B32 LiGa, hole transport
functional: HSE06 + spin-orbit coupling
S (600 K, doping 1e+18 cm⁻³): 2 uV/K
S (600 K, doping 1e+19 cm⁻³): 3 uV/K
S (600 K, doping 1e+20 cm⁻³): 13 uV/K
S (600 K, doping 1e+21 cm⁻³): 24 uV/K